Computed values

| Compound | Symmetry | Functional | Heat of formation [eV atom⁻¹] |
|---|---|---|---|
| Ti3SiO8 | Pnn2 | r2SCAN+U | -3.17 |